Computed values

Q: What does r2SCAN give for Ru6ZnAl5 in Immm?
A: The wavelength (dip in reflectance) is 520 nm and the reflectance (dip in reflectance) is 25 %.

Q: What does r2SCAN give for Hf2AlC (hafnium aluminum carbide) in R-3m?
A: The wavelength (dip in reflectance) is 420 nm and the reflectance (dip in reflectance) is 46 %.

Q: What does r2SCAN give for the Zr-Ti-Ga compound ZrTi2Ga in P4/mmm?
A: The wavelength (dip in reflectance) is 390 nm and the reflectance (dip in reflectance) is 47 %.

Task: estimate the r2SCAN result for the Zr-Ni-Ru compound Zr3Ni2Ru in P4/mmm.
Answer: wavelength (dip in reflectance) 440 nm and reflectance (dip in reflectance) 44 %

Task: estimate the r2SCAN result for the La-Au-Ga compound LaAuGa in P-6m2.
Answer: wavelength (dip in reflectance) 560 nm and reflectance (dip in reflectance) 47 %

Task: estimate the r2SCAN result for HfRuPtZn in F-43m.
Answer: wavelength (dip in reflectance) 480 nm and reflectance (dip in reflectance) 41 %

Q: What does r2SCAN give for the Y-Pt-Ga compound Y2PtGa3 in Fmmm?
A: The wavelength (dip in reflectance) is 400 nm and the reflectance (dip in reflectance) is 40 %.

Q: What does r2SCAN give for Hf15Zr in P-6m2?
A: The wavelength (dip in reflectance) is 410 nm and the reflectance (dip in reflectance) is 54 %.

Task: estimate the r2SCAN+rVV10 result for rock-salt LaAs in Fm-3m.
Answer: wavelength (dip in reflectance) 490 nm and reflectance (dip in reflectance) 30 %

Task: estimate the r2SCAN result for NiPdSi in P-62m.
Answer: wavelength (dip in reflectance) 550 nm and reflectance (dip in reflectance) 47 %

Task: estimate the r2SCAN+rVV10 result for MnH2Se2 in C2/m.
Answer: wavelength (dip in reflectance) 420 nm and reflectance (dip in reflectance) 27 %

Q: What does r2SCAN give for Pt2Te (platinum telluride) in P63/mmc?
A: The wavelength (dip in reflectance) is 720 nm and the reflectance (dip in reflectance) is 63 %.

Q: What does r2SCAN give for the Sr-Sc-Au compound SrScAu in P4/nmm?
A: The wavelength (dip in reflectance) is 510 nm and the reflectance (dip in reflectance) is 43 %.

Task: estimate the r2SCAN result for Sc2ZrAs2 in P4/mbm.
Answer: wavelength (dip in reflectance) 460 nm and reflectance (dip in reflectance) 39 %

Task: estimate the r2SCAN result for Ba2Pt3CuGe4 (barium platinum copper germanide) in P-4m2.
Answer: wavelength (dip in reflectance) 740 nm and reflectance (dip in reflectance) 57 %

Q: What does r2SCAN give for the Mg-Rh compound MgRh7 in Fm-3m?
A: The wavelength (dip in reflectance) is 390 nm and the reflectance (dip in reflectance) is 69 %.

Task: estimate the r2SCAN result for ZrP (zirconium phosphide) in Fm-3m.
Answer: wavelength (dip in reflectance) 580 nm and reflectance (dip in reflectance) 33 %

Task: estimate the r2SCAN result for the Ti-Ru-Ir compound Ti5RuIr4 in P4/mmm.
Answer: wavelength (dip in reflectance) 670 nm and reflectance (dip in reflectance) 42 %

Task: estimate the r2SCAN result for AuGeS in Pca21.
Answer: wavelength (dip in reflectance) 420 nm and reflectance (dip in reflectance) 41 %

Q: What does r2SCAN give for the Hf-Zr compound HfZr2 in P-62m?
A: The wavelength (dip in reflectance) is 720 nm and the reflectance (dip in reflectance) is 58 %.

Q: What does r2SCAN give for the Ba-Mg-Au-Zn compound Ba3Mg2Au4Zn2 in P-3m1?
A: The wavelength (dip in reflectance) is 550 nm and the reflectance (dip in reflectance) is 61 %.

Task: estimate the r2SCAN result for the Sc-Mg-Pd-Au compound Sc5Mg2Pd2Au in P4/mbm.
Answer: wavelength (dip in reflectance) 740 nm and reflectance (dip in reflectance) 55 %

Q: What does r2SCAN give for the Sr-Zn compound SrZn in Pm-3m?
A: The wavelength (dip in reflectance) is 700 nm and the reflectance (dip in reflectance) is 57 %.

Q: What does r2SCAN give for Mg8Sn2Si (magnesium tin silicide) in C2/m?
A: The wavelength (dip in reflectance) is 650 nm and the reflectance (dip in reflectance) is 58 %.